Simulation summary

Ti6AuIn [#200], (110)-oriented surface
functional: DFT (PBEsol)
surface energy: 2.28 J/m2

Ti2Ge3Si [#20], (001)-oriented surface
functional: DFT (r2SCAN)
surface energy: 1.74 J/m2

NdAg8Zn4 [#139], (101)-oriented surface
functional: DFT (r2SCAN)
surface energy: 1.07 J/m2

Ca2CoIn8 [#123], (100)-oriented surface
functional: DFT (r2SCAN)
surface energy: 0.72 J/m2

LiSrTa2O6F [Imma], (010) surface
functional: DFT (r2SCAN)
surface energy: 1.53 J/m2

MgSiSbP [#24], (013)-oriented surface
functional: DFT (r2SCAN)
surface energy: 0.58 J/m2

PtSe [#131], (101)-oriented surface
functional: DFT (r2SCAN)
surface energy: 0.74 J/m2

ZrPd2 [#71], (112)-oriented surface
functional: r2SCAN+rVV10
surface energy: 2.02 J/m2

LaPt2Si2 [P4/nmm], (113) surface
functional: DFT (r2SCAN)
surface energy: 1.37 J/m2

Cu2ZnSiSe2S2 [#1], (100)-oriented surface
functional: DFT (r2SCAN)
surface energy: 0.45 J/m2

TlAgCd2Se4 [#8], (010)-oriented surface
functional: r2SCAN+rVV10
surface energy: 0.40 J/m2

Lu3Mn3Ga2Si [#189], (11-20)-oriented surface
functional: DFT (r2SCAN)
surface energy: 1.58 J/m2

Sc2NiIn8 [#123], (101)-oriented surface, spin-restricted
functional: DFT (r2SCAN)
surface energy: 0.81 J/m2

Sr6CdSn(BO3)6 [#148], (4-3-11)-oriented surface
functional: DFT (r2SCAN)
remark: may be polar
surface energy: 1.08 J/m2

Zr2Be2Tl [#127], (201)-oriented surface
functional: DFT (r2SCAN)
surface energy: 1.85 J/m2

CuSiAsS [R3m], (01-15) surface
functional: DFT (r2SCAN)
remark: may be polar
surface energy: 0.79 J/m2

PaCl5 [#15], (001)-oriented surface
functional: r2SCAN+rVV10
surface energy: 0.17 J/m2

NbW3 [#225], (211)-oriented surface
functional: r2SCAN+rVV10
surface energy: 3.90 J/m2

Ti2Nb3Mo4 [#164], (11-22)-oriented surface
functional: r2SCAN+rVV10
surface energy: 3.07 J/m2

Ca3AlN3 [#14], (001)-oriented surface
functional: DFT (r2SCAN)
surface energy: 1.09 J/m2

Fe13Pb2 [#2], (023)-oriented surface
functional: DFT (r2SCAN)
surface energy: 1.54 J/m2

Na4PbSi2Se6 [#5], (11-1)-oriented surface
functional: r2SCAN+rVV10
surface energy: 0.44 J/m2

Cs5ReO6 [C2/m], (11-1) surface
functional: r2SCAN+rVV10
surface energy: 0.45 J/m2

Al4SiO8 [#12], (20-1)-oriented surface
functional: DFT (r2SCAN)
surface energy: 1.19 J/m2

TaNb2B2 [#127], (201)-oriented surface
functional: DFT (r2SCAN)
surface energy: 3.10 J/m2

MgZn2P2 [#164], (10-10)-oriented surface
functional: DFT (r2SCAN)
surface energy: 0.71 J/m2

CuAl [Pm-3m], (110) surface
functional: DFT (r2SCAN)
surface energy: 0.83 J/m2

Pd5CdP [P4/mmm], (112) surface
functional: DFT (r2SCAN)
surface energy: 1.33 J/m2

Sr9Sn3N2 [#164], (01-11)-oriented surface
functional: DFT (r2SCAN)
surface energy: 0.60 J/m2

Ti3TaCo8 [#160], (10-17)-oriented surface
functional: DFT (r2SCAN)
surface energy: 2.62 J/m2

CaGa2SnAs4 [#121], (111)-oriented surface
functional: r2SCAN+rVV10
remark: perhaps lowered by a distortion
surface energy: 0.67 J/m2

LiSrTl4 [#63], (112)-oriented surface
functional: DFT (r2SCAN)
surface energy: 0.50 J/m2